| Formula | Symmetry | System | Functional | Remark | Result |
|---|---|---|---|---|---|
| amorphous SiO2 with 4.1 OH per nm² | - | reaction C4H7O2* + H* → C3H8 + CO2* at a full inhibitor layer of butanoic acid (bound by nPrCOOH + OH* → C4H7O2* + H2O; 3.4 per nm²), 1.45 nm² cell | rev-vdW-DF2//r2SCAN+rVV10 | r2SCAN+rVV10 missed its lab check on layers' densities and losses; one patch of a glass that a learned potential made; the gaseous product is hardly bound there; the slab has a lower form | ΔE_rxn (adsorbed products) 2.71 eV |
| amorphous InGaZnO4 with 6.9 OH groups per square nanometer | - | reaction O-H* + HfCl4 → O-HfCl3* + HCl (first ligand exchange), 1.16 nm² slab cell | rev-vdW-DF2//r2SCAN+rVV10 | r2SCAN+rVV10 missed its lab check on barriers; one patch of a glass that a learned potential made | transition-state energy relative to the separated reactants -1.27 eV; ΔE‡_rev (adsorbed products) 0.26 eV |
| monoclinic HfO2 | P21/c | Ni on Hf's site, charge +2, spin 1, about C1 symmetry, nucleus: O with 1 Ni at 2.01 Å and 3 Hf at 2.19 to 2.58 Å, 2.96 Å from the atom with the most spin | HSE06 hybrid DFT | a lower, rearranged state exists | oxygen-17 hyperfine interaction tensor eigenvalue closest to zero -0.35 MHz; ¹⁷O A-tensor eigenvalue of intermediate magnitude -2.81 MHz; principal component of A(¹⁷O) with the largest absolute value -20.5 MHz; core-polarization contribution to the ¹⁷O isotropic hyperfine coupling constant 6.24 MHz |
| bare (0001) face of ruthenium | - | bis(ethylcyclopentadienyl)ruthenium adsorbed on a full inhibitor layer of ethanethiol (bound by EtSH → C2H5S* + ½ H2; 6.3 per nm²), less one molecule per cell,, lateral cell area: 1.57 nm² | transition-state theory on r2SCAN+rVV10 | not checked against measurements; with estimated vibrations | k_B T² d ln k_des/dT for molecular desorption at 250 °C 0.54 eV; log10 A (s⁻¹), molecular desorption, 250 °C 18.2; common logarithm of k_des in s⁻¹ for the molecularly adsorbed species leaving intact at 150 °C 11.8; common logarithm of k_des in s⁻¹ for the molecularly adsorbed species leaving intact at 250 °C 13.0 |